DFT-HSE06 predicts that Cd2SiTe4 (I-42m) (on the lattice of Mg2SiTe4) has a calculated E_g (direct) of 2.392 eV.
DFT-PBEsol predicts that anti-ReO3-type Na3N has a frequency of the lowest Γ-point optical mode (negative values denote imaginary frequencies) of 96.72 cm⁻¹.
DFT-r2SCAN predicts that Ag6In (C2/m) has an average nearest-neighbor distance around Ag (CN = 12) of 2.934 angstrom.
DFT-HSE06 predicts that Mg2Zn2S3Se (P3m1) (on the lattice of Cd2Zn2S3Se) has a calculated energy band gap of 3.0 eV.